Simulation summary

Zn2Ni3SbO8 (100) (space group P4_332); r2SCAN meta-GGA; surface energy: 1.24 J/m²
CaGa2S4 (space group Imma); DD-RSH-CAM with spin-orbit coupling; theoretical difference between the lowest direct and fundamental band gaps (E_dir − Eg) in DD-RSH-CAM: 0.00 eV
K3BiAs6Se12 (space group P-3), (0001) surface; r2SCAN meta-GGA; valence band maximum below the vacuum level: 4.60 eV
GeIr2O6 (11-1) (space group C2/m); r²SCAN+rVV10; surface energy: 1.77 J/m²
Ag2In2TeS3 (space group C2); the study of doping limits (r²SCAN+rVV10, against HSE06's band edges); n-type doping limit below the CBM: 0.03 eV; lowest Fermi level attainable by p-type doping, referenced to the VBM: 0.32 eV; larger of the n-type and p-type doping limits: 0.32 eV
Zn5In2S8 (space group C2); r2SCAN meta-GGA; shallow-donor binding energy in the hydrogenic effective-mass approximation: 40.2 meV; effective donor Bohr radius aD: 19.8 Å; static permittivity εs in the screened Coulomb potential of a point charge: 9.1
BiAlS3 (space group Ama2); the Bethe-Salpeter equation (on r²SCAN's bands); BSE-calculated electron–hole binding energy of the lowest-lying spin-singlet exciton: 0.175 eV; energy separation from S1 to the first bright excitonic state: 18 meV; energy of the first non-dark singlet exciton relative to the lowest singlet: 6 meV; total oscillator strength of the first bright excitonic transition: 0.26 per nm³; lowest bright exciton oscillator strength for optimally polarised light: 0.8 per nm³; exciton singlet–triplet splitting: 165.2 meV
Zr8BN7 (space group Fm-3m); r2SCAN meta-GGA; formation energy per atom: -1.80 eV per atom